{"formula": "Si–O bond hydrolysis of Si(OH)₂F-OH in water", "case": "+3 explicit H2O, pure H2O, associative", "xc": "r2SCAN-D4/SMD//B3LYP-D4", "remark": "this method missed its lab check", "ΔG‡(25 °C, largest rise from reactants or any earlier minimum) [kJ/mol]": 43.6, "per-bond log10 TST rate (rate in s⁻¹) in water alone at T = 25 °C": 5.2}
{"formula": "hexagonal La2O3", "sg": "P-3m1", "case": "Al on La's site next to a vacancy of O, charge +2, on the O site with 6 La at 2.73 Å and the O site with 4 La at 2.37 to 2.45 Å, atom: O with 1 Al at 1.80 Å and 3 La at 2.45 to 3.00 Å, 1.8 Å from the defect", "xc": "HSE06 ΔSCF on r2SCAN geometries", "remark": "such values missed their lab check", "O 1s core-level shift relative to the same site in the perfect crystal [eV]": 0.53, "ΔE_B(O 1s) relative to the perfect-crystal O site average [eV]": 0.66}
{"formula": "amorphous ternary oxide containing gallium and zinc in a mole ratio of 2 to 1", "case": "H atom (neighbours Ga at 1.63 Å (which has 4 O), Zn at 1.65 Å (3 O); nearest O at 2.55 and 2.60 Å) at an O vacancy holding one H (charge -1; as H on metal; the missing O was bonded to 2 Ga and 1 Zn; nearest metals Zn at 1.8 Å, Ga at 1.8 Å, Ga at 2.4 Å, Ga at 3.0 Å and Ga at 3.2 Å)", "xc": "DFT-r2SCAN", "remark": "such values missed their lab check, which had only other elements; a learned potential made the glass; it may ionize in a larger cell; metals trap two of the electrons", "²H quadrupolar coupling constant (C_Q) [MHz]": 0.093, "η_Q": 0.26}
{"formula": "Mn substituting for Cu at the coincidence interface of Al-terminated θ-CuAl₂(001) with two sheets of graphene", "case": "solute coverage of one atom per 1.08 nm², surface unit cells matched 3:20, relative rotation 15°, 3.5% and -0.4% strain on graphene", "xc": "RPBE+D4", "remark": "the same calculation in r2SCAN missed its lab check; an idealized interface, with no sites tried inside the graphene; its dispersion energy is unsure; its electronic state is unsure", "effect of solute on work of separation, per solute atom, Rice-Wang (positive = cohesion-enhancing, negative = embrittling), CuAl₂-side fracture surface carrying the solute [eV]": -0.04}
{"formula": "an O vacancy with added N near the interface of Al2SiO5 on GaN(0001)", "case": "0.8 Å into the amorphous Al2SiO5 from interface 1, the Ga face, (0001), of GaN against Al2SiO5", "xc": "DFT-r2SCAN", "remark": "one site in one model; not checked against measurements", "N binding energy at fixed charge state q = +1 (free-atom reference, positive = bound) [eV]": 3.11, "N binding energy at fixed charge state q = 0 (free-atom reference, positive = bound) [eV]": 5.14, "E_bind(N) (isolated-atom reference, exothermic positive, E_F = E_CBM of GaN) [eV]": 5.87}
{"formula": "amorphous Si₂N₂O surface bearing 1.7 NH₂ groups, 3.4 OH groups and 3.4 NH groups per square nanometer", "case": "etch step (*N)(*O)2SiF + HF(g) + HF(g) → (*O)2SiF2 + *NH + HF(g) (HF breaking the Si-N back bond, with a second HF as the proton's relay), initial d(Si–F) = 1.59 Å, d(Si–O) = 1.62 and 1.62 Å, d(Si–N) = 1.70 Å at the reacting Si, cleaved bond 1.70 Å, cell area 1.18 nm²", "xc": "r2SCAN+rVV10", "remark": "one patch of a glass that a learned potential made; one site of one small amorphous model; the surface is metastable, as it has a lower form", "E_HOMO − E_vac of the slab before reaction [eV]": -6.01, "lowest unoccupied orbital energy of the initial slab on the absolute vacuum scale [eV]": -1.52}
{"formula": "the transition state of the gas-phase ligand exchange W((CH3)3CN)2(N(CH3)2)2 + AlH3 → WH((CH3)3CN)2(N(CH3)2) + AlH2(N(CH3)2)", "case": "singlet path, step 2 of 2", "xc": "ωB97X-V", "tungsten–nitrogen distance for the bond that the reaction cleaves [angstrom]": 2.26, "Mayer bond order (MBO) of the W–N bond cleaved during the reaction": 0.46, "aluminum–hydrogen distance for the bond that the reaction cleaves [angstrom]": 2.09, "Mayer bond order (MBO) of the Al–H bond cleaved during the reaction": 0.20, "W–H separation for the bond created by the reaction [angstrom]": 1.82, "bond order (Mayer) of the W–H bond formed on going from reactants to products": 0.77}
{"formula": "cleavage of the Si–N bond of the silicon nitride cluster model Si(NH₂)₃-NH₂ by H₃PO₄ in aqueous solution", "case": "1 M etchant, no further explicit water, associative path", "xc": "ωB97M-V/SMD//B3LYP-D4", "remark": "this method missed its lab check; ωB97M-V's Si-N barriers are far below those from measured etch rates", "gas-phase electronic contribution to the activation free energy at 25 °C [kJ/mol]": -5.0, "solvation contribution to the Gibbs free energy of activation (implicit solvent, 25 °C) [kJ/mol]": 63.8, "zero-point correction to the Gibbs free energy barrier at 25 °C [kJ/mol]": -17.8, "finite-temperature enthalpy correction to the Gibbs free energy barrier (without ZPVE) at 25 °C [kJ/mol]": 6.0, "entropic barrier −TΔS‡ at 25 °C [kJ/mol]": -13.8}